Computed values

Fm-3m PbSe(100) on I4/mmm SnF4(001) by r2SCAN+rVV10 -> work of separation 0.261 J/m², shortest distance across 2.70 Å, interface dipole -2.13 eV
P4/nmm LaCuOS(102) on P-4m2 AlGaAs2(100) [zincblende (110)] by r2SCAN+rVV10 -> work of separation 1.19 J/m², shortest distance across 1.80 Å, interface dipole -1.30 eV
rock-salt thorium monophosphide (100)/orthorhombic nickel monosilicide (011) junction by r2SCAN+rVV10 -> work of separation 2.08 J/m², shortest distance across 2.31 Å, contact potential -1.86 eV
orthorhombic rhodium(III) oxide (001) covered by cubic magnesium ditelluride (110) by r2SCAN+rVV10 with HSE06 band edges -> valence offset (film less substrate) 0.476 eV, conduction offset (film less substrate) -0.345 eV
molybdenum(110)/1L-GaTe junction by r2SCAN+rVV10 -> unrelaxed work of separation 1.36 J/m², spacing 2.55 Å, work function of the contact 4.62 eV, change of vacuum level on adding the sheet -0.412 eV
cadmium(0001)/Ca-terminated calcium titanate (010) interface by r2SCAN+rVV10 (remark: this method failed a lab check: a work of adhesion's change between two substrates) -> work of separation 0.650 J/m², work of adhesion (at most twice the metal's surface energy) 0.649 J/m²
AlP0.25As0.75/In0.125Al0.625Ga0.25P heterojunction, (001) orientation, at the in-plane lattice constant of GaAs by HSE06+SOC -> electron barrier from the first layer into the second -0.0715 eV, hole barrier from the first layer into the second 0.0520 eV, computed first layer's gap 1.94 eV, computed second layer's gap 1.92 eV
tetragonal barium orthostannate (001)/trigonal Ge2As2Te5(0001) junction by r2SCAN+rVV10 -> work of separation 0.342 J/m², shortest distance across 3.17 Å, interface dipole -0.709 eV
indium arsenide/In0.25Al0.375Ga0.375As heterojunction, (001) orientation, at the in-plane lattice constant of In0.625Al0.375As by HSE06+SOC -> electron barrier from the first layer into the second 0.595 eV, hole barrier from the first layer into the second 0.172 eV, computed first layer's gap 0.319 eV, computed second layer's gap 1.09 eV
Fm-3m Pd(100) on Pm-3m ScPd3(100), fit 2 by r2SCAN+rVV10 -> work of separation 4.68 J/m², shortest distance across 2.78 Å, contact potential 1.01 eV
Cu(001) on CaMoO4(001) (scheelite structure) by r2SCAN+rVV10 (remark: this method failed a lab check: a work of adhesion's change between two substrates) -> work of separation 0.650 J/m², work of adhesion (at most twice the metal's surface energy) 0.655 J/m², contact angle 133 degrees
AlGaSb2(001) covered by tantalum disilicide by r2SCAN -> interface energy 1.75 J/m²
CsCl-type HoHg(100) deposited on cubic potassium bromide (100) by r2SCAN+rVV10 with HSE06 band edges (remark: this method failed a lab check: a barrier's change between two metals on one substrate; 4f levels left out) -> electron barrier 0.393 eV, hole barrier 5.12 eV
F-43m CuI(110) on P42/nmc ZrO2(100) by r2SCAN+rVV10 -> work of separation 0.364 J/m², shortest distance across 1.88 Å, interface dipole 0.810 eV
monoclinic barium bismuthate (10-1) covered by rhombohedral Ba2BiSbO6(10-14) by r2SCAN+rVV10 with HSE06 band edges -> valence offset (film less substrate) -0.448 eV, conduction offset (film less substrate) 1.67 eV
tetragonal barium titanate (110)/tetragonal tin dioxide (100) junction by r2SCAN+rVV10 -> work of separation 1.50 J/m², shortest distance across 2.01 Å, interface dipole -1.80 eV
cubic titanium carbide (100)/hexagonal cadmium sulfide (10-10) junction by r2SCAN+rVV10 -> shortest distance across 2.42 Å, interface dipole -0.922 eV
half-Heusler TaRuSb(110)/orthorhombic germanium monosulfide (100) junction by r2SCAN+rVV10 -> work of separation 1.29 J/m², shortest distance across 2.41 Å, interface dipole 0.196 eV
I4/mmm TaNi2(110) on R-3c Ga2O3(0001) by r2SCAN+rVV10 -> shortest distance across 1.96 Å, interface dipole 0.909 eV
chalcopyrite magnesium germanium arsenide (001) covered by tetragonal neodymium oxybromide (001), fit 2 by r2SCAN+rVV10 with HSE06 band edges (remark: 4f levels left out) -> valence offset (film less substrate) -2.60 eV, conduction offset (film less substrate) 1.38 eV
monoclinic niobium diantimonide (001)/orthorhombic InGaN2(010) [wurtzite (10-10)] junction, fit 2 by r2SCAN+rVV10 -> shortest distance across 1.96 Å, interface dipole -0.493 eV
lanthanum oxychloride/PbFI heterobilayer by HSE06 with r2SCAN's spin-orbit shift -> computed lower sheet's gap 2.77 eV, computed upper sheet's gap 5.90 eV
cubic calcium fluoride (111)/cubic boron phosphide (111)B junction by r2SCAN+rVV10 -> work of separation 0.221 J/m², shortest distance across 2.40 Å, interface dipole -0.443 eV
α-Ga(001)/cubic calcium fluoride (111) junction by r2SCAN+rVV10 (remark: this method failed a lab check: work of separation) -> work of separation 0.314 J/m²